DFT results

We ran r2SCAN meta-GGA on Cd$_{2}$ZnPuO$_{6}$ (space group No. 146) and found that its bulk over shear modulus is 3.58, its longitudinal sound speed is 4.78 km/s, its transverse sound speed is 2.16 km/s, its mean sound speed is 2.43 km/s, its Debye temperature is 311 K and its minimum lattice thermal conductivity is 0.93 W/(m K).

When TiNi3-type ThPd$_{3}$ (space group No. 194) is calculated with r2SCAN meta-GGA, the shear modulus is 53.0 GPa, the Young's modulus is 142 GPa, the Poisson ratio is 0.34, the density is 12.4 g/cm³, the hydrostatic bulk modulus is 149 GPa and the universal anisotropy index is 0.10.

We ran r2SCAN+rVV10 on C$_{10}$H$_{8}$N$_{2}$S$_{2}$ (space group No. 20) and found that its mean electron mass is 4.20 m_e.

When Rb$_{2}$NpCl$_{6}$ (space group No. 225) is calculated with r2SCAN+rVV10, the electron density of states mass is 6.9 m_e, the effective density of conduction states at 300 K is 4.6e+20 per cm³, the distance to the next conduction band of its spin is 0.00 eV, the distance to the conduction bottom of the other spin is 0.49 eV, the hole mass is 9.7 m_e and the hole density of states mass is 8.6 m_e.